Computed values

compound & symmetry & case & theory & remark & result \\
\hline
gas-phase dissociative electron attachment e⁻ + SiMe(NH2)2 → Si(NH2)2 + CH3⁻ & - & - & B2GP-PLYP-D3(BJ)//ωB97X-D3(BJ) & not checked against measurements & thermochemical threshold energy at 0 K 1.67 eV \\
free pair of neutral zinc and gallium atoms & - & lowest-lying electronic state obtained & scalar-relativistic r2SCAN & - & highest occupied orbital energy (2 Å apart) -4.01 eV; highest occupied orbital energy (2.2 Å apart) -3.81 eV; highest occupied orbital energy (2.4 Å apart) -3.64 eV \\
gaseous AsOF⁻ & - & doublet, anion of: fluorooxoarsenic & ωB97X-D3(BJ) & - & zero-point energy 0.106 eV \\
Co & P63/mmc & free-standing 0.93 nm diameter [10-10] nanowire, 28 atoms per repeat & r2SCAN on rescaled PBEsol geometries & not checked against measurements & excess energy over the bulk crystal (0 K) 0.763 eV/atom; excess energy per nominal surface area (0 K) 2.70 J/m² \\
Zn-doped rutile TiO$_2$ with 1 Zn replacing Ti and 1 O vacancy per 8 formula units & - & clamped single-domain crystal at 0 K, lowest-energy atomic arrangement found, optimized at zero stress, space group Cm, referred to ideal rutile axes a ≤ b & r2SCAN+rVV10 with PBEsol's Born charges and ε∞ & this method missed its lab check; the cell is polar, so this may be a frozen ferroelectric's response; undoped rutile TiO2 comes out much too soft & permittivity between fields of ±1 MV/cm (along c) 86.8; polarization induced by 1 MV/cm (along c, in the stiffer sense) 7.32 μC/cm²; energy density stored at 1 MV/cm (along c, in the stiffer sense) 3.52 J/cm³; polarization induced by 1 MV/cm (along c, in the softer sense) 7.87 μC/cm²; energy density stored at 1 MV/cm (along c, in the softer sense) 3.83 J/cm³ \\
an isolated pair of neutral Zr and Cs atoms & - & lowest electronic state found, classical scattering by the repulsive part of the potential, by centre-of-mass energy & scalar-relativistic ωB97M-V & not checked against measurements & momentum-transfer cross section (at 100 eV) 5.96 Å²; momentum-transfer cross section (at 300 eV) 3.65 Å²; momentum-transfer cross section (at 1000 eV) 1.94 Å²; momentum-transfer cross section (at 3000 eV) 1.04 Å² \\
hydroxylated m-ZrO$_2$($\bar{1}$11), bridging OH coverage 4.5 nm⁻² & - & tricarbonyl(trimethylenemethane)ruthenium adsorbed on a full inhibitor layer of butylphosphonic acid (bound by BuPO3H2 + OH* → PC4H10O3* + H2O; 4.5 per nm²), supercell area of 1.33 nm² & transition-state theory on r2SCAN+rVV10 & not checked against measurements; the reference layer relaxed to a lower form; with estimated vibrations & Arrhenius activation energy of molecular desorption (250 °C) 0.50 eV; log10 of the prefactor of molecular desorption in s⁻¹ (250 °C) 17.6; log10 of the rate constant of molecular desorption in s⁻¹ (150 °C) 11.6; log10 of the rate constant of molecular desorption in s⁻¹ (250 °C) 12.8 \\
initially bare Al(110), after adsorbing 2.2 Br per nm² & - & reaction 1/2 Br2(g) → Br(surface), 0.90 nm² cell & rev-vdW-DF2//r2SCAN+rVV10 & r2SCAN+rVV10 missed its lab check & mean reaction energy (from zero up to this coverage) -2.01 eV; mean reaction energy (from 1.1 per nm² up to this coverage) -2.00 eV \\